Calculated properties

DD-PBE0 on HSE06 geometries gives Ag on Al's site in wurtzite AlN (P63mc) (charge -1, spin 1/2, about C3v symmetry, nucleus: N with 3 Al at 1.86 to 1.87 Å and 1 Ag at 2.14 Å, with the most spin) an isotropic ¹⁴N hyperfine coupling a of 20.9 MHz, an axial ¹⁴N hyperfine coupling b (A∥ = a + 2b) of 18.7 MHz, a quadrupole coupling eQVzz/h of ¹⁴N of 3.47 MHz and a net spin on the atom (in its Voronoi cell) of 0.370 electrons.

HSE gives the iron-calcium pair (Fe_Ga–Ca_Ga) in GaN (charge -1, spin 5/2, about Cs symmetry, nucleus: N with 1 Fe at 1.89 Å, 2 Ga at 1.89 to 1.90 Å and 1 Ca at 2.23 Å, 1.89 Å from the atom with the most spin) an isotropic ¹⁴N hyperfine coupling a of 6.24 MHz, an axial ¹⁴N hyperfine coupling b (A∥ = a + 2b) of -0.90 MHz, a quadrupole coupling eQVzz/h of ¹⁴N of -1.90 MHz, a field-gradient asymmetry η of 0.54, a net spin on the atom (in its Voronoi cell) of 0.244 electrons and a net s spin on the atom (in its PAW sphere) of 0.013 electrons.